Simulation summary

Task: estimate the PBEsol ΔSCF on r²SCAN+rVV10 geometries result for a surface Al atom (bonded to 3 O, and to C of the adsorbate; 0.4 Å above the adsorbate-free surface's top heavy atom) beside intact adsorbed pyrrole on clean α-Al$_2$O$_3$(0001) slab (surface coverage 0.73 nm⁻²) (remark: its calibration, in a metal, may not carry over).
Answer: Al 2p3/2 XPS peak position on a binding-energy scale zeroed at the adsorbate-free surface's vacuum level and calibrated with one measured line 78.23 eV